Computed values

- AgTa₃ in Pm-3n, cubic: hybrid DFT (HSE06) bulk modulus 192 GPa
- PdSiS in Pca21: PET-MAD-S 1.6 (machine-learned potential) bulk modulus 120 GPa
- Ag₃Co₂Sc₃ in P-62m, hexagonal: SevenNet-l3i5 (machine-learned potential) bulk modulus 95 GPa
- Cd₃SbI₃ in Pm-3m, cubic: DFT (r2SCAN) bulk modulus 39 GPa
- ZnSrGe₂O₆ in R-3, rhombohedral: hybrid DFT (HSE06) bulk modulus 117 GPa
- NiLuC₂ in P4/nmm, tetragonal: PET-OMat-S (machine-learned potential) bulk modulus 174 GPa
- Fe₃Nb in Pm-3m, cubic: DFT (PBEsol) bulk modulus 234 GPa
- HgLiRbTe₂ in I-4m2, tetragonal: DFT (r2SCAN) bulk modulus 20 GPa
- Sr2AuSb in Fm-3m: WC bulk modulus 43 GPa
- Sb3Te3O in P63/m: MACE-MPA-0 (machine-learned potential) bulk modulus 36 GPa
- ordered Mg₀.₅Cd₀.₅Y₃In₂ in P4/mmm, tetragonal: DFT (r2SCAN) bulk modulus 60 GPa
- Mo3CoNi2Si3 in P3m1: MACE-MPA-0 (machine-learned potential) bulk modulus 176 GPa